{"compound": "SrZn2Ga5", "space_group": "Immm", "method": "r²SCAN", "spectral reflectance R(λ) at 450 nm [%]": 74, "spectral reflectance R(λ) at 550 nm [%]": 74, "spectral reflectance R(λ) at 633 nm [%]": 74, "spectral reflectance R(λ) at 650 nm [%]": 73}
{"compound": "La3Rh2Sn4", "space_group": "C2/m", "method": "r²SCAN", "ωp [eV]": 2.51, "r.m.s. Fermi speed [×10⁵ m/s]": 3.26, "λ × ρ0 [×10⁻¹⁶ Ω m²]": 28.2, "ωp,min [eV]": 1.79, "ωp,max [eV]": 2.84, "resistivity–mean free path product along the best axis [×10⁻¹⁶ Ω m²]": 21.6}
{"compound": "CaLa2Te4", "space_group": "P2/m", "method": "r²SCAN+rVV10", "C11 [GPa]": 55.9, "C12 [GPa]": 16.2, "C13 [GPa]": 24.2, "C22 [GPa]": 65.3, "C23 [GPa]": 22.2, "C33 [GPa]": 55.1}
{"compound": "Hf3Co2Ni", "space_group": "Cmmm", "method": "r²SCAN", "N_5d(EF) of Hf in states/(eV·Hf atom)": 0.65, "N_3d(EF) of Co in states/(eV·Co atom)": 0.24, "N_3d(EF) of Ni in states/(eV·Ni atom)": 0.63}
{"compound": "VPtB", "space_group": "Cmcm", "method": "r²SCAN", "dNN(B–B) [angstrom]": 1.72, "distance between the nearest vanadium and boron atoms [angstrom]": 2.24, "distance between the nearest platinum and boron atoms [angstrom]": 2.28}
{"compound": "SrMnO(BO3)", "space_group": "Pnma", "method": "r²SCAN+U", "depth of the other spin channel's band edge below the valence band maximum [eV]": 1.32, "energy of the other spin channel's band edge above the conduction band minimum [eV]": 1.10}
{"compound": "K2CuBr3", "space_group": "Pnma", "method": "r²SCAN+rVV10", "conduction-band density-of-states effective mass [m_0]": 0.36, "NC (300 K) [cm⁻³]": 5.4e+18, "energy separation between the two lowest conduction bands [eV]": 0.71, "effective mass of a hole (m*h) [m_0]": 5.1, "DOS effective mass m*_DOS (holes) [m_0]": 13, "effective DOS Nv (T = 300 K) [cm⁻³]": 1.1e+21}
{"compound": "BaSrTe4", "space_group": "P4/nbm", "method": "r²SCAN+rVV10", "K/μ": 1.72, "vl [km s⁻¹]": 3.35, "shear-wave speed cs [km s⁻¹]": 1.91, "average sound speed v_avg [km s⁻¹]": 2.13, "θ_Debye [K]": 191, "minimum phonon thermal conductivity [W m⁻¹ K⁻¹]": 0.36}
{"compound": "Ag6Sn5", "space_group": "C2/c", "method": "r²SCAN", "mean atomic volume [Å3/atom]": 22.4}
{"compound": "Lu6Si4O17", "space_group": "P2/c", "method": "r²SCAN", "incompressibility [GPa]": 132}
{"compound": "MgPd12Pt3", "space_group": "P4/mmm", "method": "r²SCAN", "mean Mg Bader volume [Å^3]": 5.3, "mean Pd Bader volume [Å^3]": 15.4, "mean Pt Bader volume [Å^3]": 16.9}
{"compound": "SrPt5P2", "space_group": "Immm", "method": "r²SCAN", "g(EF) [per eV per atom]": 0.60}
{"compound": "WMo3Se8", "space_group": "P-6m2", "method": "r²SCAN+rVV10", "incompressibility [GPa]": 51}
{"compound": "V2Pt9Al", "space_group": "P4/mmm", "method": "r²SCAN+SOC", "MAE/V [MJ/m³]": 2.33, "E_MAE [meV per magnetic atom]": 1.3}
{"compound": "NdUH2Br4", "space_group": "P-6m2", "method": "r²SCAN+rVV10", "remark": "4f levels left out", "energy above the ground-state hull [meV atom⁻¹]": 0.0, "density ρ [g cm⁻³]": 6.09, "total mag. moment w/o 4f contribution [μB per formula unit]": 0.00}
{"compound": "La4As2O4S5", "space_group": "P1", "method": "r²SCAN", "splitting of the top two valence bands [eV]": 0.68}